Computed values

1. Na2SnMoN4 (I-4): PET-OMat-S (machine-learned potential) polycrystalline shear modulus in the Voigt-Reuss-Hill approximation 34.55 GPa, Young's modulus (Voigt–Reuss–Hill average) 88.60 GPa, C11 112.3 GPa, C12 33.82 GPa, C13 57.16 GPa, C33 89.95 GPa
2. ordered Ge2.5Si2.5C (Cm), +2.4% uniaxial deformation along [010]: GFN1-xTB (tight binding) density of states within about 0.4 eV of the Fermi energy 0.151 states/eV per atom
3. NaHfPO5 (C2/c): HSE06+BSE exciton binding energy (lowest direct state) 1.591 eV, optical gap (lowest bright exciton) 5.104 eV, n_BSE(589 nm) 1.814
4. Ba2MgUO6 (Fm-3m), +3% biaxial strain in the (111) plane: r2SCAN+SOC average volume per atom 15.3 Å³/atom
5. Lu2S3 (Pnma): CAM-B3LYP calculated direct gap Eg,dir 4.290 eV, median of the optical transition energies 9.391 eV
6. Co7MnNi2 (P3m1): DFT-r2SCAN average volume per atom 11.0 Å³/atom
7. Rb2Ag2ZrSe4 (C222), P = 4 GPa: LAK calculated direct gap Eg,dir 2.380 eV
8. BiAs2InSe2Te4 (Pm), +3% biaxial strain in the (001) plane: sX-LDA calculated direct gap Eg,dir 0.484 eV
9. ordered CuBr0.5I0.5, sheet: MS2 calculated energy band gap 1.85 eV
10. SnPSe (Pnna): DFT-r2SCAN calculated energy band gap 1.44 eV
11. GdCoGe3 (Pmn2_1): DFT-HSE06 average volume per atom 18.0 Å³/atom
12. CuSn5Sb4 (I4/mmm): PET-OMat-S (machine-learned potential) frequency of the lowest Γ-point optical mode (negative values denote imaginary frequencies) 10.78 cm^-1
13. SnGa4S7 (Pc), -2% (001) biaxial strain: DFT-PBEsol mh* (harmonic average over directions) 1.044 m₀, E(ε) − E(0) 5.380 meV/atom, direction-averaged in-plane stress σip (positive for tension) -1.822 GPa
14. Ge4SeTe3 (Pm), -1.6% uniaxial strain along [100]: r2SCAN+rVV10 average volume per atom 26.1 Å³/atom
15. MnNi5 (P-62m), -0.75% (0001) biaxial strain: DFT-PBEsol average volume per atom 10.5 Å³/atom
16. Ta2NbReSe8 (Pmm2): DFT-PBEsol (remark: doubtful: it includes the strain energy of another functional's geometry) E_form -0.73 eV/atom